Q: What does B3LYP-D4/C-PCM with no outer waters give for [Sb(H$_{3}$SiO$_{4}$)$_{2}$(OH)(H$_{2}$O)](aq) (seesaw, singlet, ligand bound by 2 O, protonated at O ×6; ligand, in any protonation state: silicate)?
A: The maximum harmonic vibrational wavenumber is 3815 cm^-1.

Q: What does HSE06 ΔSCF on r2SCAN+rVV10 geometries give for a Cl atom (in Cl5W; bonded to W; Cl-W 2.26 Å; one of 2 alike) of reacted WCl6 (split into Cl5W (on Hf and O) and Cl (on Hf)) on bare monoclinic-phase HfO$_{2}$ ($\bar{1}$11) substrate (surface concentration Γ = 0.76 nm⁻²) (remark: its lab check passed, but had no case like this; other products may be lower; less sure, as electrons probably drifted into a level that the hole pulls down)?
A: The Cl 2p3/2 binding energy (referenced to the vacuum level of the adsorbate-free surface, calibrated to one measured line) is 204.66 eV.

Q: What does RPBE//rev-vdW-DF2 give for Ni(CH2CHCH2)Cp adsorbed on Al/Ni-terminated NiAl(110) precovered with 12.8 Al per nm² (0.94 nm² cell) (remark: the same calculation in rev-vdW-DF2 missed its lab check on clean surfaces; it binds differently on the clean surface)?
A: The adsorption energy difference from the bare surface (positive if weaker) is -0.78 eV.

Task: estimate the r2SCAN ΔSCF on r2SCAN+rVV10 geometries result for a Cl atom (bonded to Si) of intact adsorbed SiH2Cl2 on hydroxylated monoclinic ZrO2(-111), with 4.5 bridging OH per nm² (coverage 0.75 per nm²) (remark: its lab check passed, but had no case like this; at best metastable, as a reacted form is lower; a bond of the surface opens).
Answer: Cl 2p3/2 binding energy (referenced to the vacuum level of the adsorbate-free surface, calibrated to one measured line) 202.92 eV